BaCaMgTe₃ in #62 by r²SCAN => shear modulus 16 GPa, Young's modulus 41 GPa
Nb₃B₂ in #127 by r²SCAN => resistivity at 300 K of a square wire 8 nm wide in r2SCAN, with any correction for spin-orbit coupling 18.8 μΩ cm, Drude lifetime of the electrons at 300 K in r2SCAN, with any correction for spin-orbit coupling 24.5 fs, phonon-limited resistivity at 77 K by Ziman's formula in r2SCAN, with any correction for spin-orbit coupling 0.63 μΩ cm, plasma energy in r2SCAN, with any correction for spin-orbit coupling 4.72 eV, rise of the phonon-limited resistivity with temperature at 300 K in r2SCAN, with any correction for spin-orbit coupling 0.434 % per K, ratio of the highest to the lowest resistivity by direction in r2SCAN, with any correction for spin-orbit coupling 1.70
CuO in #131, temperature: 300 by r2SCAN+U (remark: without scattering by spins) => lattice thermal conductivity in its best direction at 300 K by the Boltzmann equation in r2SCAN+U 67.69 W/(m K), mean lattice thermal conductivity with one isotope of each element at 300 K by the Boltzmann equation in r2SCAN+U 58.11 W/(m K), lattice thermal conductivity along a at 300 K by the Boltzmann equation in r2SCAN+U 67.69 W/(m K), lattice thermal conductivity along b at 300 K by the Boltzmann equation in r2SCAN+U 67.69 W/(m K), lattice thermal conductivity along c at 300 K by the Boltzmann equation in r2SCAN+U 32.40 W/(m K) [observed: CuO (C2/c): thermal conductivity 17.7 W/(m K) (ceramic, 311 K, bulk density 6.76 g/cm3), thermal conductivity 17.6 W/(m K) (300 K)]
CsInSb₂As₂ in #20 by r2SCAN+rVV10 => net magnetic moment 0.00 μB per atom
CaHgTi₂O₆ in #146 by r²SCAN => shear modulus 69 GPa, Young's modulus 180 GPa
ScTiOs₂ in #225 by PBEsol => net magnetic moment 0.00 μB per atom
ZnInAlGeSb₄ in #82, (114) facet by r²SCAN (remark: may be polar) => surface energy 0.61 J/m²
K₃(O₂)I in #123 by BSE on r2SCAN => linear dichroism of the O K edge 16.15 Mb, depth of the O K edge's first peak under the conduction band by the Bethe-Salpeter equation 2.6 eV
Ca6Sn2NH in Fm-3m by r²SCAN => shear modulus 41 GPa, Young's modulus 95 GPa
Sb₂B₃N₃ in #150 by r2SCAN+rVV10 => net magnetic moment 0.00 μB per atom
IrTe₅ in #164 by vdW-DF-cx => formation energy -0.07 eV per atom
Zn3BeSe4 in P-43m, temperature: 300 by Boltzmann equation in PET-MAD, on a structure that the potential relaxed and DFT didn't => mean lattice thermal conductivity at 300 K by the Boltzmann equation in a learned potential 17.91 W/(m K), lattice thermal conductivity in its best direction at 300 K by the Boltzmann equation in a learned potential 17.91 W/(m K), lattice thermal conductivity in its worst direction at 300 K by the Boltzmann equation in a learned potential 17.91 W/(m K), ratio of the best direction's lattice thermal conductivity to the worst's at 300 K by the Boltzmann equation in a learned potential 1.00, mean lattice thermal conductivity with one isotope of each element at 300 K by the Boltzmann equation in a learned potential 19.36 W/(m K), mean width of the phonons, as a share of their frequency, at 300 K by the Boltzmann equation in a learned potential 0.63 %
K6NaGeVO8 in P21 by HSE06 => volume 18.5 Å³ per atom
NbWO₄ in #65 by r2SCAN, for the best-conducting or the mean polarisation => energy of the lowest plasmon for the best-conducting or the mean polarisation 3.59 eV
SiOSe in #14 by r²SCAN => formation energy -1.69 eV per atom
Cs2SiTe3 in C2/m, (110) surface by r2SCAN+rVV10 => surface energy 0.21 J/m²
NaBi3O6 in R3 by r2SCANh => calculated least direct gap 2.21 eV, density 8.26 g/cm³, energy above competing phases 62 meV/atom
SrMn(CO₃)₂ in #176 by r2SCAN+U => net magnetic moment 0.00 μB per atom
HfTi2Nb4Mo in R-3m by PBEsol => density 8.90 g/cm³, energy above competing phases 36 meV/atom, states at Fermi level 1.39 per eV per atom
LiAgCu2O4 in C2/m by r2SCAN+U => formation energy -0.85 eV per atom
CuAlS2 in P-4m2, temperature: 300 by Boltzmann equation in r2SCAN => mean lattice thermal conductivity in r2SCAN at 300 K 10.9 W/(m K), lattice thermal conductivity in its worst direction at 300 K by the Boltzmann equation in r2SCAN 8.49 W/(m K), ratio of the best direction's lattice thermal conductivity to the worst's at 300 K by the Boltzmann equation in r2SCAN 1.43, mean width of the phonons, as a share of their frequency, at 300 K by the Boltzmann equation in r2SCAN 2.65 %, share of the lattice thermal conductivity that is tunnelling between modes at 300 K by the Boltzmann equation in r2SCAN 0.88 %
MnCo₃ in #65, (110) facet by r²SCAN => surface energy 2.60 J/m²
CoSnTa₂O₈ in #113 by r2SCAN+U => density 7.95 g/cm³, energy above competing phases 20 meV/atom
Cr₃Si₄ in #139, (110) facet, ISPIN = 1 by r²SCAN => work function 4.45 eV
Y2Cu2O5 in Pna21 by r2SCAN+U (remark: the magnetic order is undecided) => net magnetic moment 0.00 μB per atom
Cd₈Te₇Se in #216 by a fit to the RPA's screening (on r2SCAN's bands) => inverse range of the screening 1.13 Å⁻¹
Cs₂CdSn in #84 by r2SCAN+rVV10 => volume 46.4 Å³ per atom
ScCuBe₄ in #65, (131) facet by PBEsol => surface energy 2.29 J/m²
GdLu₃O₆ in #206, (100) facet by r²SCAN => surface energy 2.47 J/m²
YTc₂Ge₂ in #139 by r²SCAN => largest atomic moment 1.07 μB, magnetisation 0.33 T, size of the spin polarisation at Fermi level 4 %, lead of parallel spins over the best other order 11 meV per magnetic atom
Be5CO5 in Pmn21 by r²SCAN => density 2.79 g/cm³, energy above competing phases 85 meV/atom, cohesive energy 6.33 eV/atom, states at Fermi level 0.00 per eV per atom
GaSe₂ in #80 by r²SCAN => bulk modulus 19 GPa